First-principles data

We ran MACE-MPA-0 (machine-learned potential) on a neutral vacant Nb site (site 4 of 7) in TaNb₁₅ (Cmmm, orthorhombic) (Nb-rich limit, 32-atom supercell) (remark: doubtful: it relaxed to a cell whose proportions differ from the given one's by over 8%) and found that its formation enthalpy is 2.67 eV.
We ran PET-OMat-S+D3(BJ) (machine-learned potential) on a neutral In vacancy in Sc2InGaO6 (R3) (40-atom cell, from the pure elements) and found that its formation enthalpy is 7.69 eV.
We ran optPBE-vdW on a neutral Co-on-Al antisite in Ta4CoAl (P4/mcc) (24-atom cell, from the pure elements) (remark: doubtful: it includes the strain energy of another functional's geometry) and found that its formation enthalpy is -0.05 eV.
We ran DFT-PBEsol on a neutral Ba-on-La antisite (site 1 of 2) in BaLa5S8 (I-4) (28-atom cell, from the pure elements) and found that its formation enthalpy is 0.12 eV.
We ran PET-OMat-S (machine-learned potential) on a neutral Zr vacancy in Zr4FeCo (I422) (24-atom cell, from the pure elements) and found that its formation enthalpy is 2.53 eV.
When a neutral Si vacancy in YOs2Si2 (I4/mmm) (25-atom cell, from the pure elements) is calculated with DFT (r2SCAN), the formation enthalpy is 4.74 eV.
We ran DFT (r2SCAN) on a neutral vacant Sn site (next to 3 Se) in Sn₂SSe (R3m, rhombohedral) (28-atom cell, μ_i = μ_i(pure element)) (remark: doubtful: it includes the strain energy of another functional's geometry) and found that its formation enthalpy is 0.80 eV.
We ran SevenNet-l3i5 (machine-learned potential) on a neutral interstitial H atom in HgZn₄S₅ (I4̄, tetragonal) (30-atom cell, μ_i = μ_i(pure element)) and found that its formation enthalpy is 0.79 eV.